ωB97X-D3(BJ) run on the transition state of the gas-phase ligand exchange IrCl3 + SiH2Cl2 → IrHCl2 + SiHCl3, triplet path, step 2 of 2 finished: Ir-Cl internuclear distance for the bond broken in going from reactants to products = 2.38 Å, MBO(Ir–Cl) for the bond broken during the reaction = 0.57, Si-H internuclear distance for the bond broken in going from reactants to products = 3.26 Å, MBO(Si–H) for the bond broken during the reaction = 0.00, distance between the Ir and H atoms that become bonded in the reaction = 1.59 Å, Mayer bond index of the Ir-H bond that the reaction creates = 0.86